Calculated properties

potassium–niobium neutral-atom pair in isolation, lowest-energy electronic solution found, head-on encounter, energy as ECM | scalar-relativistic MP2 (remark: not checked against measurements; less sure, as one determinant describes the pair poorly) | minimum approach distance at an energy of 1 eV 2.234 Å | minimum approach distance at an energy of 3 eV 1.956 Å
zirconium–iodine neutral-atom pair in isolation, lowest-energy electronic solution found, head-on encounter, energy as ECM | scalar-relativistic CCSD(T) (remark: not checked against measurements) | minimum approach distance at an energy of 30 eV 1.575 Å | minimum approach distance at an energy of 300 eV 0.968 Å | minimum approach distance at an energy of 1000 eV 0.707 Å | minimum approach distance at an energy of 3000 eV 0.503 Å
platinum–mercury neutral-atom pair in isolation, lowest-energy electronic solution found, head-on encounter, energy as ECM | scalar-relativistic ωB97M-V (remark: not checked against measurements; lacks spin-orbit coupling, which matters here) | minimum approach distance at an energy of 1 eV 2.120 Å | minimum approach distance at an energy of 3 eV 2.000 Å | minimum approach distance at an energy of 10 eV 1.800 Å | minimum approach distance at an energy of 30 eV 1.572 Å | minimum approach distance at an energy of 100 eV 1.296 Å
argon–yttrium neutral-atom pair in isolation, lowest-energy electronic solution found, head-on encounter, energy as ECM | scalar-relativistic ωB97M-V (remark: not checked against measurements) | minimum approach distance at an energy of 1000 eV 0.546 Å | minimum approach distance at an energy of 3000 eV 0.3734 Å
magnesium–potassium neutral-atom pair in isolation, lowest-energy electronic solution found, head-on encounter, energy as ECM | scalar-relativistic ωB97M-V (remark: not checked against measurements) | minimum approach distance at an energy of 1 eV 2.628 Å | minimum approach distance at an energy of 3 eV 2.146 Å | minimum approach distance at an energy of 10 eV 1.603 Å | minimum approach distance at an energy of 30 eV 1.256 Å | minimum approach distance at an energy of 100 eV 0.905 Å | minimum approach distance at an energy of 300 eV 0.626 Å
an isolated pair of neutral Be and Ne atoms, lowest electronic state found, head-on collision, by centre-of-mass energy | scalar-relativistic ωB97M-V (remark: not checked against measurements) | minimum approach distance at an energy of 1000 eV 0.1996 Å | minimum approach distance at an energy of 3000 eV 0.1052 Å
oxygen–barium neutral-atom pair in isolation, lowest-energy electronic solution found, head-on encounter, energy as ECM | scalar-relativistic MP2 (remark: not checked against measurements) | minimum approach distance at an energy of 1000 eV 0.4774 Å | minimum approach distance at an energy of 3000 eV 0.312 Å
an isolated pair of neutral C and V atoms, lowest electronic state found, head-on collision, by centre-of-mass energy | scalar-relativistic Hartree-Fock (remark: not checked against measurements) | minimum approach distance at an energy of 3 eV 1.354 Å | minimum approach distance at an energy of 10 eV 1.121 Å | minimum approach distance at an energy of 30 eV 0.921 Å | minimum approach distance at an energy of 100 eV 0.711 Å | minimum approach distance at an energy of 300 eV 0.525 Å | minimum approach distance at an energy of 1000 eV 0.3292 Å
indium–hafnium neutral-atom pair in isolation, lowest-energy electronic solution found, head-on encounter, energy as ECM | scalar-relativistic Hartree-Fock (remark: not checked against measurements; lacks spin-orbit coupling, which matters here) | minimum approach distance at an energy of 1 eV 2.371 Å | minimum approach distance at an energy of 3 eV 2.162 Å | minimum approach distance at an energy of 10 eV 1.865 Å | minimum approach distance at an energy of 30 eV 1.553 Å | minimum approach distance at an energy of 100 eV 1.234 Å
zirconium–technetium neutral-atom pair in isolation, lowest-energy electronic solution found, head-on encounter, energy as ECM | scalar-relativistic MP2 (remark: not checked against measurements; far from CCSD(T), as second order isn't enough) | minimum approach distance at an energy of 30 eV 1.310 Å
phosphorus–thallium neutral-atom pair in isolation, lowest-energy electronic solution found, head-on encounter, energy as ECM | scalar-relativistic r2SCAN (remark: not checked against measurements) | minimum approach distance at an energy of 300 eV 0.840 Å | minimum approach distance at an energy of 1000 eV 0.599 Å | minimum approach distance at an energy of 3000 eV 0.4177 Å
carbon–rhodium neutral-atom pair in isolation, lowest-energy electronic solution found, head-on encounter, energy as ECM | scalar-relativistic PBE0 (remark: not checked against measurements) | minimum approach distance at an energy of 1 eV 1.224 Å | minimum approach distance at an energy of 3 eV 1.189 Å | minimum approach distance at an energy of 10 eV 1.104 Å | minimum approach distance at an energy of 30 eV 0.973 Å | minimum approach distance at an energy of 100 eV 0.791 Å | minimum approach distance at an energy of 300 eV 0.609 Å